Calculated properties

| formula | symmetry | system | functional | remark | result |
|---|---|---|---|---|---|
| triclinic CaB₄O₆F₂ | P1̄, no. 2 | p-type carriers | r2SCAN with spin–orbit coupling | The holes are so heavy that they may hop rather than move in bands, which the calculation assumes | thermopower at 300 K for a doping level of 1e+18 cm⁻³ 806 uV/K; thermopower at 300 K for a doping level of 1e+19 cm⁻³ 608 uV/K; thermopower at 300 K for a doping level of 1e+20 cm⁻³ 409 uV/K; thermopower at 300 K for a doping level of 1e+21 cm⁻³ 208 uV/K |
| orthorhombic calcium magnesium silicide | Pnma, no. 62 | n-type carriers | r2SCAN with spin–orbit coupling | The undoped crystal's own electrons and holes change the coefficient by 10 μV/K or more up to 10¹⁸ per cm³ at 300 K, up to 10²⁰ at 600 K and up to 10²⁰ at 900 K, and the second set's often at heavier doping and lower temperature too. Those values hang on the gap, and on giving electrons and holes the same relaxation time. r2SCAN usually makes a gap too narrow. HSE06 gives these bands a gap of 0.29 eV | thermopower at 300 K for a doping level of 1e+18 cm⁻³ -199 uV/K; thermopower at 300 K for a doping level of 1e+19 cm⁻³ -332 uV/K; thermopower at 300 K for a doping level of 1e+20 cm⁻³ -160 uV/K; thermopower at 300 K for a doping level of 1e+21 cm⁻³ -51 uV/K |
| trigonal Ba₃SrSi₂O₈ | P3̄m1, no. 164 | n-type carriers | r2SCAN with spin–orbit coupling | - | thermopower at 300 K for a doping level of 1e+18 cm⁻³ -590 uV/K; thermopower at 300 K for a doping level of 1e+19 cm⁻³ -395 uV/K; thermopower at 300 K for a doping level of 1e+20 cm⁻³ -214 uV/K; thermopower at 300 K for a doping level of 1e+21 cm⁻³ -69 uV/K |
| orthorhombic tellurium tetrafluoride | P2₁2₁2₁, no. 19 | n-type carriers | HSE06 with spin–orbit coupling | - | thermopower at 300 K for a doping level of 1e+18 cm⁻³ -610 uV/K; thermopower at 300 K for a doping level of 1e+19 cm⁻³ -414 uV/K; thermopower at 300 K for a doping level of 1e+20 cm⁻³ -231 uV/K; thermopower at 300 K for a doping level of 1e+21 cm⁻³ -89 uV/K |
| CdAlCl4 | P-1 | holes | r2SCAN with spin–orbit coupling | The holes are so heavy that they may hop rather than move in bands, which the calculation assumes | thermopower at 300 K for a doping level of 1e+18 cm⁻³ 748 uV/K; thermopower at 300 K for a doping level of 1e+19 cm⁻³ 550 uV/K; thermopower at 300 K for a doping level of 1e+20 cm⁻³ 352 uV/K; thermopower at 300 K for a doping level of 1e+21 cm⁻³ 155 uV/K |
| cubic barium zinc tungstate | Fm3̄m, no. 225 | p-type carriers | r2SCAN with spin–orbit coupling | - | thermopower at 300 K for a doping level of 1e+18 cm⁻³ 723 uV/K; thermopower at 300 K for a doping level of 1e+19 cm⁻³ 525 uV/K; thermopower at 300 K for a doping level of 1e+20 cm⁻³ 331 uV/K; thermopower at 300 K for a doping level of 1e+21 cm⁻³ 150 uV/K |
| orthorhombic CaCuAsO₄ | Imma, no. 74 | n-type carriers | r2SCAN with spin–orbit coupling | - | thermopower at 300 K for a doping level of 1e+18 cm⁻³ -465 uV/K; thermopower at 300 K for a doping level of 1e+19 cm⁻³ -271 uV/K; thermopower at 300 K for a doping level of 1e+20 cm⁻³ -102 uV/K; thermopower at 300 K for a doping level of 1e+21 cm⁻³ -24 uV/K |
| ScSnSe3 | Cmc21 | holes | r2SCAN with spin–orbit coupling | The undoped crystal's own electrons and holes change the coefficient by 10 μV/K or more up to 10²¹ per cm³ at 300 K, up to 10²¹ at 600 K and up to 10²¹ at 900 K, and the second set's often at heavier doping and lower temperature too. Those values, of which some even have their sign reversed, hang on the overlap, and on giving electrons and holes the same relaxation time. r2SCAN can close a real gap. HSE06 gives these bands no gap | thermopower at 300 K for a doping level of 1e+18 cm⁻³ 2 uV/K; thermopower at 300 K for a doping level of 1e+19 cm⁻³ 2 uV/K; thermopower at 300 K for a doping level of 1e+20 cm⁻³ 1 uV/K; thermopower at 300 K for a doping level of 1e+21 cm⁻³ -1 uV/K |
| orthorhombic Rb₄Mg₃H₁₀ | Cmce, no. 64 | p-type carriers | r2SCAN with spin–orbit coupling | - | thermopower at 300 K for a doping level of 1e+18 cm⁻³ 637 uV/K; thermopower at 300 K for a doping level of 1e+19 cm⁻³ 440 uV/K; thermopower at 300 K for a doping level of 1e+20 cm⁻³ 249 uV/K; thermopower at 300 K for a doping level of 1e+21 cm⁻³ 99 uV/K |
| tetragonal HfTi₂Pt₄Sb₄ | I4̄2m, no. 121 | n-type carriers | r2SCAN with spin–orbit coupling | The undoped crystal's own electrons and holes change the coefficient by 10 μV/K or more up to 10¹⁹ per cm³ at 900 K, and the second set's often at heavier doping and lower temperature too. Those values hang on the gap, and on giving electrons and holes the same relaxation time. HSE06 gives these bands a gap of 1.36 eV | thermopower at 300 K for a doping level of 1e+18 cm⁻³ -534 uV/K; thermopower at 300 K for a doping level of 1e+19 cm⁻³ -339 uV/K; thermopower at 300 K for a doping level of 1e+20 cm⁻³ -168 uV/K; thermopower at 300 K for a doping level of 1e+21 cm⁻³ -70 uV/K |
| trirutile zinc tantalate | - | n-type carriers | HSE06 with spin–orbit coupling | - | thermopower at 300 K for a doping level of 1e+18 cm⁻³ -678 uV/K; thermopower at 300 K for a doping level of 1e+19 cm⁻³ -480 uV/K; thermopower at 300 K for a doping level of 1e+20 cm⁻³ -282 uV/K; thermopower at 300 K for a doping level of 1e+21 cm⁻³ -98 uV/K |
| tetragonal SrCaSb | I4/mmm, no. 139 | p-type carriers | r2SCAN with spin–orbit coupling | The undoped crystal's own electrons and holes change the coefficient by 10 μV/K or more up to 10¹⁸ per cm³ at 300 K, up to 10²⁰ at 600 K and up to 10²¹ at 900 K, and the second set's often at heavier doping and lower temperature too. Those values, of which some even have their sign reversed, hang on the gap, and on giving electrons and holes the same relaxation time. r2SCAN usually makes a gap too narrow. HSE06 gives these bands a gap of 0.59 eV | thermopower at 300 K for a doping level of 1e+18 cm⁻³ 461 uV/K; thermopower at 300 K for a doping level of 1e+19 cm⁻³ 472 uV/K; thermopower at 300 K for a doping level of 1e+20 cm⁻³ 276 uV/K; thermopower at 300 K for a doping level of 1e+21 cm⁻³ 78 uV/K |
| trigonal HgSnS | P3m1, no. 156 | n-type carriers | r2SCAN with spin–orbit coupling | The undoped crystal's own electrons and holes change the coefficient by 10 μV/K or more up to 10¹⁹ per cm³ at 600 K and up to 10¹⁹ at 900 K, and the second set's often at heavier doping and lower temperature too. Those values hang on the gap, and on giving electrons and holes the same relaxation time. r2SCAN usually makes a gap too narrow. HSE06 gives these bands a gap of 0.62 eV | thermopower at 300 K for a doping level of 1e+18 cm⁻³ -468 uV/K; thermopower at 300 K for a doping level of 1e+19 cm⁻³ -273 uV/K; thermopower at 300 K for a doping level of 1e+20 cm⁻³ -107 uV/K; thermopower at 300 K for a doping level of 1e+21 cm⁻³ -36 uV/K |
| orthorhombic gold(III) oxide | Fdd2, no. 43 | p-type carriers | r2SCAN with spin–orbit coupling | The undoped crystal's own electrons and holes change the coefficient by 10 μV/K or more up to 10¹⁸ per cm³ at 900 K, and the second set's often at heavier doping and lower temperature too. Those values hang on the gap, and on giving electrons and holes the same relaxation time. r2SCAN usually makes a gap too narrow. HSE06 gives these bands a gap of 2.47 eV | thermopower at 300 K for a doping level of 1e+18 cm⁻³ 689 uV/K; thermopower at 300 K for a doping level of 1e+19 cm⁻³ 491 uV/K; thermopower at 300 K for a doping level of 1e+20 cm⁻³ 295 uV/K; thermopower at 300 K for a doping level of 1e+21 cm⁻³ 121 uV/K |
| AgMg2GaS4 | I-42m | holes | r2SCAN with spin–orbit coupling | - | thermopower at 300 K for a doping level of 1e+18 cm⁻³ 725 uV/K; thermopower at 300 K for a doping level of 1e+19 cm⁻³ 527 uV/K; thermopower at 300 K for a doping level of 1e+20 cm⁻³ 331 uV/K; thermopower at 300 K for a doping level of 1e+21 cm⁻³ 151 uV/K |
| orthorhombic zinc diselenite | Pbcn, no. 60 | n-type carriers | r2SCAN with spin–orbit coupling | - | thermopower at 300 K for a doping level of 1e+18 cm⁻³ -562 uV/K; thermopower at 300 K for a doping level of 1e+19 cm⁻³ -364 uV/K; thermopower at 300 K for a doping level of 1e+20 cm⁻³ -176 uV/K; thermopower at 300 K for a doping level of 1e+21 cm⁻³ -37 uV/K |
| NaGaCr2O8 | C2/m | holes | r2SCAN with spin–orbit coupling | - | thermopower at 300 K for a doping level of 1e+18 cm⁻³ 692 uV/K; thermopower at 300 K for a doping level of 1e+19 cm⁻³ 494 uV/K; thermopower at 300 K for a doping level of 1e+20 cm⁻³ 298 uV/K; thermopower at 300 K for a doping level of 1e+21 cm⁻³ 112 uV/K |
| Y3PO3 | C2/m | electrons | HSE06 with spin–orbit coupling | - | thermopower at 300 K for a doping level of 1e+18 cm⁻³ -668 uV/K; thermopower at 300 K for a doping level of 1e+19 cm⁻³ -470 uV/K; thermopower at 300 K for a doping level of 1e+20 cm⁻³ -281 uV/K; thermopower at 300 K for a doping level of 1e+21 cm⁻³ -130 uV/K |
| BaSn2O3 | C2/c | holes | r2SCAN with spin–orbit coupling | - | thermopower at 300 K for a doping level of 1e+18 cm⁻³ 555 uV/K; thermopower at 300 K for a doping level of 1e+19 cm⁻³ 357 uV/K; thermopower at 300 K for a doping level of 1e+20 cm⁻³ 165 uV/K; thermopower at 300 K for a doping level of 1e+21 cm⁻³ 35 uV/K |
| Ca3N2 | R-3c | electrons | HSE06 with spin–orbit coupling | - | thermopower at 300 K for a doping level of 1e+18 cm⁻³ -335 uV/K; thermopower at 300 K for a doping level of 1e+19 cm⁻³ -153 uV/K; thermopower at 300 K for a doping level of 1e+20 cm⁻³ -43 uV/K |
| cubic gold(I) sulfide | Pn3̄m, no. 224 | p-type carriers | HSE06 with spin–orbit coupling | - | thermopower at 300 K for a doping level of 1e+18 cm⁻³ 405 uV/K; thermopower at 300 K for a doping level of 1e+19 cm⁻³ 218 uV/K; thermopower at 300 K for a doping level of 1e+20 cm⁻³ 87 uV/K; thermopower at 300 K for a doping level of 1e+21 cm⁻³ 40 uV/K |
| orthorhombic ordered Mg₀.₅Zn₀.₅Se | Pmn2₁, no. 31 | p-type carriers | r2SCAN with spin–orbit coupling | - | thermopower at 300 K for a doping level of 1e+18 cm⁻³ 535 uV/K; thermopower at 300 K for a doping level of 1e+19 cm⁻³ 341 uV/K; thermopower at 300 K for a doping level of 1e+20 cm⁻³ 164 uV/K; thermopower at 300 K for a doping level of 1e+21 cm⁻³ 49 uV/K |
| Li2Pt(OH)6 | P-3 | electrons | HSE06 with spin–orbit coupling | - | thermopower at 300 K for a doping level of 1e+18 cm⁻³ -652 uV/K; thermopower at 300 K for a doping level of 1e+19 cm⁻³ -454 uV/K; thermopower at 300 K for a doping level of 1e+20 cm⁻³ -260 uV/K; thermopower at 300 K for a doping level of 1e+21 cm⁻³ -92 uV/K |
| diamond-cubic Ge | Fd-3m | holes | r2SCAN with spin–orbit coupling | The undoped crystal's own electrons and holes change the coefficient by 10 μV/K or more up to 10¹⁹ per cm³ at 600 K and up to 10¹⁹ at 900 K, and the second set's often at heavier doping and lower temperature too. Those values, of which some even have their sign reversed, hang on the gap, and on giving electrons and holes the same relaxation time. r2SCAN usually makes a gap too narrow. HSE06 gives these bands a gap of 0.69 eV | thermopower at 300 K for a doping level of 1e+18 cm⁻³ 377 uV/K; thermopower at 300 K for a doping level of 1e+19 cm⁻³ 195 uV/K; thermopower at 300 K for a doping level of 1e+20 cm⁻³ 81 uV/K |